crystal; system; method; remark; energy of mixing from Mo2S3Te and Mo2Se3Te as such sheets [meV/atom]
Mo2SeS2Te; sheet; Stillinger-Weber (force field); -; -4.201
Mo2Se2STe; sheet; LAK; doubtful: it includes the strain energy of another functional's geometry; 1.493
Mo4Se5STe2; sheet; DFT-HSE06; doubtful: it includes the strain energy of another functional's geometry; 1.545